DFT results

At the r²SCAN level, ordered Cd0.8Mg0.2S0.8Se0.2 (space group R3m, #160) ((11-20) in-plane biaxial strain of +2.4%) shows an energy difference ΔE with respect to the unstrained lattice of 8.195 meV atom⁻¹ and an average in-plane stress (σxx + σyy)/2 (tensile > 0) of 2.152 GPa.